free-standing (110) slab of monoclinic (P21/c) ZrO2 with 8 cation layers, after adsorption of 1 H2O per 39 Å² on each of the two surfaces; r2SCAN+rVV10 (remark: not checked against measurements); in-plane surface stress τ in the direction of the 5.29 Å cell vector (positive in tension) -1.99 N/m; surface stress perpendicular to the 5.29 Å cell edge (tensile positive) 0.39 N/m; shear surface stress along the 5.29 Å cell edge (absolute value) 0.19 N/m